| formula | symmetry | system | functional | remark | result |
|---|---|---|---|---|---|
| 1T'-tantalum ditelluride | C2/m, No. 12 | biaxially strained by -0.5% in the (001) plane | r2SCAN+D3(BJ) | - | maximum first-shell Ta–neighbour separation r_max 2.910 Å; out-of-plane strain normal to (001) 0.171 % |
| lithium iron(III) pyrophosphate (LiFeP2O7) | P21, No. 4 | uniaxial strain ε = -2% along [001] | PBE | not the ground state; doubtful | hole effective mass (harmonic mean over directions) 1.743 m_e |